{"compound": "SrBaRu2O6", "space_group": "Fm-3m", "method": "PET-OMat-S (machine-learned potential)", "volume [Å^3/atom]": 13}
{"compound": "trigonal Cd₂AsBr", "space_group": "P3m1", "method": "PBE+D3(BJ)", "ρ [g/cm³]": 5.082, "average nearest-neighbour interatomic distance [Å]": 2.646, "unit-cell parameter a [Å]": 4.476, "cell parameter along the c axis [Å]": 7.149, "mean Br-site bond distance (CN = 4) [Å]": 2.959}
{"compound": "In₅GaTe₆", "system": "two-dimensional crystal", "method": "HSE06@PBE", "calculated bandgap [eV]": 2.0}
{"compound": "fcc gold", "system": "at a pressure of 2.5 GPa", "method": "LDA", "mean density of states in a window of roughly ±0.2 eV centred on EF [states/eV per atom]": 0.278, "avg. Fermi velocity vF [10⁵ m/s]": 13.52}
{"compound": "TiHfCN", "space_group": "P4/mmm", "method": "RPBE", "volume [Å^3/atom]": 11}
{"compound": "trigonal ordered HgGa₀.₅Al₀.₅O₂", "space_group": "P-3m1", "method": "MACE-MPA-0 (machine-learned potential)", "elastic stiffness coefficient c44 [GPa]": 13.24}
{"compound": "rhombohedral In₆AlP₇", "space_group": "R3m", "method": "PET-MAD-S 1.6 (machine-learned potential)", "volume [Å^3/atom]": 25}
{"compound": "orthorhombic lithium manganese(III) oxide (LiMnO₂)", "space_group": "Fddd", "system": "-2.25% biaxial strain in (001), no Poisson relaxation", "method": "RPBE", "calculated min. direct gap [eV]": 1.075}
{"compound": "ZnHfO3", "space_group": "R3c", "method": "PBE", "remark": "doubtful", "hole effective mass (harmonic mean over directions) [m₀]": 2.942}
{"compound": "AlBN2", "space_group": "P3m1", "system": "at 4 GPa", "method": "AM05", "volume [Å^3/atom]": 8}
{"compound": "tetragonal LiAuCl₂", "space_group": "P4/mmm", "method": "optB88-vdW", "calculated bandgap [eV]": 0.4}
{"compound": "monoclinic Ti₂PdNiSi₄", "space_group": "Pm", "system": "+6.75% shear, axes [010] and [001]", "method": "rSCAN", "mean density of states in a window of roughly ±0.2 eV centred on EF [states/eV per atom]": 0.288}